Task: estimate the PBEsol (partly with r2SCAN force constants) + T-matrix and Boltzmann transport result for Ti$_{\mathrm{C}}$ in cubic carbon (C) [No. 227] (electrically neutral) (remark: the same calculation in r2SCAN missed its lab check; rough, as it's largely extrapolated to long waves; from a small supercell, whose images affect the defect strongly).
Answer: k$_L$ (300 K, defect conc. 1e21 cm⁻³) 191 W/(m·K)

Q: What does r2SCAN+rVV10 give for Fe on W's site in free-standing monolayer 2H-WSe2?
A: The stable charge state at midgap Fermi level is 0.00 e.

Task: estimate the r2SCAN-D4//ωB97X-D3(BJ) result for the GaCl$_2$ + AsH$_3$ dissociation channel of the isolated GaCl$_2$(AsH$_3$) molecule (remark: not checked against measurements).
Answer: dissociation energy at 0 K 0.39 eV

Q: What does PBEsol on rescaled r2SCAN geometries give for B trapped at a vacancy of Ti in tetragonal titanium aluminide (TiAl) [No. 123] (B coordinated by 4 Ti and 8 Al) (remark: not checked against measurements; run without spin, though r2SCAN would give the crystal moments; it has a very soft mode at the vacancy, so its vibrations are rough)?
A: The vacancy trap binding energy for the boron interstitial (attraction positive, r2SCAN ZPVE included) is 0.43 eV.

Task: estimate the rev-vdW-DF2 result for lone manganese adatom on suspended monolayer 1H-TaS$_2$ with one oxygen dopant replacing an S atom of the upper face (adsorbed state reached from the upper face, periodic substrate layer of 48 atoms).
Answer: electron work function at the surface on the atom's side 5.63 eV

Task: estimate the optB88-vdW//rev-vdW-DF2 result for the reaction dmbd* → CH3C(CH)C(CH2)CH3* + H* on Ru(10-11) (dmbd: 2,3-dimethylbutadiene) (remark: the same calculation in rev-vdW-DF2 missed its lab check).
Answer: activation energy (E$_a$) relative to the adsorbed reactant state 0.48 eV and saddle-point energy with respect to the gaseous reactant -2.13 eV

Task: estimate the rev-vdW-DF2 result for Al/Co-terminated CoAl(110) with adsorbed Co(CO)$_3$(NO) (remark: this method missed its lab check on binding energies; some starts fell apart, so it may be short-lived).
Answer: harmonic Gibbs free energy of adsorption at 10 Pa and 200 °C -1.45 eV, harmonic Gibbs free energy of adsorption at 10 Pa and 300 °C -1.15 eV and harmonic Gibbs free energy of adsorption at 10 Pa and 400 °C -0.86 eV

Task: estimate the PBEsol on rescaled r2SCAN geometries result for a single F atom inserted into amorphous TiSi (one cell, most stable site, distances to neighboring Ti atoms 2.07, 2.12, 2.13 and 2.16 Å, without ZPE correction) (remark: not checked against measurements; a site's energy may be too low, if the glass itself settled; a most stable site has a host atom moved to another place, and a lower one may have been missed; a learned potential made the glass).
Answer: dissolution energy per atom from gaseous F$_2$ at the most stable site -3.12 eV

Task: estimate the RPBE//rev-vdW-DF2 result for c-[CCHCH(O)CHCH]* + O* → c-[CCCH(O)CHCH]* + OH* on Ir(211).
Answer: transition-state energy relative to the separately adsorbed reactants 1.96 eV

Task: estimate the scalar-relativistic Hartree-Fock result for the Al + Nb system (two neutral atoms in free space) (lowest potential curve found, separated-atom asymptote set to zero) (remark: not checked against measurements).
Answer: interatomic potential at 1.1 Å 72.29 eV, interatomic potential at 1.2 Å 47.94 eV, interatomic potential at 1.3 Å 32.20 eV, interatomic potential at 1.4 Å 22.01 eV, interatomic potential at 1.5 Å 15.32 eV and interatomic potential at 1.6 Å 10.74 eV

Q: What does r2SCAN+rVV10//rev-vdW-DF2 give for the reaction Rh(C2H4)2(Cp)* → Rh(cyclo[CCHCHCHCH])(C2H4)2* + H* on Rh(111) precovered with 3.8 NH per nm² (in-plane cell area 1.57 nm²) (remark: the same calculation in rev-vdW-DF2 missed its lab check on clean surfaces' barriers; any barrier to entering the layer is left out; the slab's lower magnetic state isn't used)?
A: The saddle-point energy with respect to the gaseous reactant is -0.63 eV.

Q: What does r2SCAN + T-matrix and Boltzmann transport give for Si on Hf's site in monoclinic HfO2 [P21/c] (neutral, Si relaxed off the site, 1e20 defects/cm³, 300 K, relaxation-time approximation) (remark: this method missed its lab check; the host's anharmonic force constants fit less well than usual)?
A: The frequency below which phonons carry 50% of the heat is 2.0 THz and the phonon MFP at 50% thermal conductivity accumulation is 33 nm.

Task: estimate the ωB97X-D3(BJ) result for gaseous WClBr4⁺ (singlet, cation of: tetrabromochlorotungsten).
Answer: largest Br–W–Cl bond angle 180 degrees

Q: What does rev-vdW-DF2 give for HI adsorbed on Ni-terminated δ-Ni2Si(100) (axes b < a < c) (remark: this method missed its lab check)?
A: The chemisorption or physisorption energy (negative if bound) is -0.76 eV.

Task: estimate the r2SCAN result for an O atom (bonded to 1 In, 1 Ga and 1 Zn; 2.78 Å from the defect) at an O vacancy (charge +2; the missing O was bonded to 1 In, 1 Ga and 1 Zn; nearest metals Zn at 1.9 Å, In at 2.2 Å, Ga at 2.5 Å, Ga at 3.2 Å and Ga at 3.3 Å) in reduced-density amorphous InGaZnO$_4$ (ρ = 4.75 g cm⁻³) (remark: such values missed their lab check; a learned potential made the glass).
Answer: ¹⁷O C_Q 4.94 MHz and η (EFG) 0.79

Q: What does a collision-limit estimate on CCSD(T)//PBE0-D3(BJ) give for the gas-phase reaction GeMe3(NH2) → GeMe2(NH2) + Me (remark: not checked against measurements)?
A: The log10 k$_∞$ (s⁻¹), upper bound, 200 °C is -18.1, the log10 k$_∞$ (s⁻¹), upper bound, 300 °C is -11.8 and the log10 k$_∞$ (s⁻¹), upper bound, 400 °C is -7.3.

Q: What does r2SCAN+rVV10 give for a parallel-oriented vdW heterobilayer of CdBr$_2$ on InSe whose stacking order changes from AbbA BcA to AbbA CaB by in-plane translation (anion positions in capital letters, lowest plane first, strained to remove the lattice mismatch) (remark: not checked against measurements)?
A: The sliding barrier (out of AbbA BcA stacking) is 15.49 meV per unit cell, the sliding barrier per area (out of AbbA BcA stacking) is 1.123 meV/Å², the sliding barrier (out of AbbA CaB stacking) is 15.41 meV per unit cell and the peak interlayer shear stress (out of AbbA BcA stacking) is 240 MPa.

Task: estimate the HSE06 on r2SCAN+rVV10 geometries result for monoclinic P21/c Hf$_{0.5}$Zr$_{0.5}$O$_2$ with 18.8% cation-site Fe doping and 4.69% of O sites vacant for charge compensation (zero external stress, random alloy modelled by one Hf$_{13}$Zr$_{13}$Fe$_6$O$_{61}$ SQS) (remark: not checked against measurements; an electronic state is unsure).
Answer: highest occupied level relative to that of the polar Pca2_1 phase, aligned at the anions -0.10 eV and conduction band minimum relative to that of the polar Pca21 phase (aligned at the anions) -0.11 eV

Task: estimate the rev-vdW-DF2 result for the band of the O-H stretch of OH bonded to two Al (the higher in wavenumber of 2 such; 2 modes per cell) at the reacting site before the step O-H* + Hf(MeCp)2Me(OMe) → O-Hf(MeCp)2(OMe)* + CH4 on hydroxyl-covered (0001) face of alpha-Al$_2$O$_3$ with 15.3 bridged OH groups/nm² (in-plane cell area of 1.4 nm²) (remark: such values missed their lab check in r2SCAN+rVV10).
Answer: harmonic band position averaged over modes with intensities as weights 3732 1/cm

Q: What does PBE0-D3(BJ)//ωB97X-D3(BJ) give for the gas-phase electron-impact reaction e + P(CF$_3$)$_3$ → P(CF$_3$)$_2$⁺ + CF$_3$ + 2e with rearrangement of the cation (remark: not checked against measurements)?
A: The 0 K thermochemical threshold energy is 11.34 eV.

Task: estimate the ωB97M-V//ωB97X-D3(BJ) result for gaseous BMe2Cl (name: chlorodimethylborane).
Answer: E(cation, optimized) − E(cation, neutral geometry) -0.36 eV

Task: estimate the r2SCAN+rVV10 result for Ta(NtBu)(NEt2)3 adsorbed on Si(100)-(2×1), with one H on each dimer atom (coverage 0.42 per nm², intact).
Answer: surface deformation energy 0.02 eV, distortion energy of the adsorbate, E$_{dist}$,ads 0.03 eV, adsorbate-surface interaction energy E$_{int}$ at the adsorbed geometry -0.78 eV and nonlocal dispersion contribution to the adsorption energy -0.65 eV

Q: What does CCSD(T)//ωB97X-D3(BJ) give for F⁻ formation from gaseous SeF$_5$ by electron-induced ion-pair dissociation, leaving SeF$_4$⁺ (remark: not checked against measurements)?
A: The 0 K thermochemical threshold energy is 10.32 eV.

Q: What does r2SCAN-D4/SMD//B3LYP-D4 give for the cleavage of the Ge–Si bond by HF in water for the Ge(GeH$_3$)(SiH$_3$)(OH)-SiH$_3$ cluster model of SiGe (3 additional explicit water molecules, 1 M etchant, direct pathway without adduct formation) (remark: this method missed its lab check; ωB97M-V's barriers for Ge and SiGe are far above those from measured etch rates)?
A: The effective activation Gibbs energy at 25 °C (maximum rise above the lowest preceding minimum, reactants included) is 146.6 kJ/mol and the log10 of the per-bond transition state theory rate in s⁻¹ at 25 °C in 1 M etchant is -12.9.

Task: estimate the RPBE + dilute-defect thermodynamics result for cubic purple plague (AuAl$_2$) [No. 225] (0.2 at.% Au-rich) (remark: the same calculation in r2SCAN missed its lab check on diffusion in compounds; a lower path may exist).
Answer: effective activation energy for divacancy-mediated diffusion at 300 °C (formation + migration) 4.26 eV

Task: estimate the RPBE//rev-vdW-DF2 result for the reaction Ta(CH3OH)N* → TaN* + CH3OH* on N-terminated ε-TaN(10-11) (remark: this method puts whole depositions too far uphill).
Answer: Δ$_r$E for separately adsorbed species -0.04 eV

Q: What does rev-vdW-DF2 give for the reaction star-C4* → CCC* + C* on Si-terminated tetragonal MoSi2(112) (star-C4: three bare carbon atoms around a fourth) (remark: not checked against measurements; the surface itself rearranges)?
A: The Δ$_r$E for separately adsorbed species is -0.22 eV.

Task: estimate the r2SCAN ΔSCF on r2SCAN+rVV10 geometries result for a surface Ti atom (bonded to 7 Si, and to O of the adsorbate; level with the adsorbate-free surface's top heavy atom) beside reacted O3 (split into 3 × O (on Si and Ti)) on bare TiSi$_2$ (001) substrate (C54 phase) (θ = 0.64 nm⁻²) (remark: its lab check passed, but had no case like this; the thin slab distorts; the surface is metastable, as it has a lower form; its calibration, in a metal, may not carry over; other products may be lower).
Answer: binding energy of the Ti 2p3/2 photoemission line (zero at the Fermi level, calibrated using one measured line) 454.25 eV

Task: estimate the r2SCAN+rVV10 result for one Fe adatom on free-standing monolayer 1H-MoS$_2$ with a 21.8° pentagon-heptagon tilt boundary containing S-S bonds (remark: not checked against measurements; a trap on the path costs more to leave; leaving the opening costs more).
Answer: barrier to cross the sheet from its landing position 0.00 eV

Q: What does PBEsol + a Boltzmann size-effect model give for orthorhombic TiNi$_2$Cu intermetallic [No. 59] (averaged over crystal orientations, single-crystalline, specularity p = 0, a axis shorter than b) (remark: not checked against measurements; its bulk resistivity comes from a calculation that missed its lab check)?
A: The square-wire resistivity at 295 K and 5 nm linewidth is 45.6 μΩ-cm, the square-wire resistivity at 295 K and 10 nm linewidth is 31.0 μΩ-cm, the square-wire resistivity at 295 K and 20 nm linewidth is 23.6 μΩ-cm and the square-wire resistivity at 295 K and 50 nm linewidth is 19.3 μΩ-cm.

Task: estimate the r2SCAN + Landauer transport result for the contact between the (110) face of body-centered cubic molybdenum and the (001) face of CoSi in the B20 structure (bottom-to-top order, 8:3 surface-cell match, maximum strain 2.2%, 10° twist between close-packed rows of successive crystals) (remark: this method missed its lab check on sharp joins of pure metals; an idealized interface; sensitive to the cell, as the crystal has few channels).
Answer: AR 23.6 fΩ m², electron reflection coefficient R (mean), bottom Mo side incidence 97.3 %, mean interface reflection probability for electrons from the upper CoSi 51.5 % and Landauer conductance per unit cross-sectional area 0.03156 ×10¹⁵ S/m²

Q: What does rev-vdW-DF2 on r2SCAN+rVV10 geometries give for one HCl molecule in fluorosilicate glass (SiOF) with 7% F (modelled as Si36F8O68) (remark: not checked against measurements; the glass is a bond-switching model)?
A: The solution energy at the most stable site (relative to the free gas, negative if bound, median of 5 cells) is -0.38 eV.